Computed values

With ωB97M-V//PBE0-D3(BJ), we obtain for the gas-phase reaction InH2(NHtBu) → InH2(NH2) + Me2C=CH2 (remark: not checked against measurements) an activation enthalpy at 298 K (one step) of 286.1 kJ/mol, a Gibbs energy of activation at 298 K and 1 bar (one step) of 283 kJ/mol, a Gibbs energy of activation at 500 K and 1 bar (one step) of 282 kJ/mol and a Gibbs energy of activation at 700 K and 1 bar (one step) of 280 kJ/mol.